Computed values

[TM] monoclinic TiVSn2S8 [P2/m, No. 10], two-dimensional crystal, thickness of 2 layers: density of states within about 0.2 eV of the Fermi level = 0.262 states/eV per atom, spin polarisation near the Fermi level = 78.57 %, largest spin moment on one atom = 0.943 μB
[HSE] Mg5Zn4Al4 [P-1]: density of states within about 0.4 eV of the Fermi level = 0.345 states/eV per atom
[LAK] tetragonal SrMg8Ir4 [I4/mmm, No. 139], neutral missing iridium atom, supercell size: 52 atoms, reference: pure elements (remark: doubtful: it includes the strain energy of another functional's geometry): formation energy = 2.12 eV
[HSE] tetragonal SrScAs [I4/mmm, No. 139]: calculated band gap = 0.00 eV
[GGA-PBEsol] (101)-oriented tetragonal Ca3Ga2O6 surface [I4/mmm, No. 139], 7.4 Å thick layer: ionization energy = 5.42 eV
[r²SCAN] rhombohedral Zn2HfSiO6 [R3, No. 146] (remark: doubtful: two programs disagree under PBEsol): hole mass (harmonic mean over directions) = 2.914 m_e
[HSE] cubic CaCu4In [F-43m, No. 216], neutral indium-on-copper antisite defect, 24-atom simulation cell: density of states within about 0.4 eV of the Fermi level = 0.258 states/eV per atom
[N12] Ca2RhIn8 [P4/mmm], neutral Ca vacancy, 33-atom cell, from the pure elements (remark: doubtful: it includes the strain energy of another functional's geometry): formation energy = 2.09 eV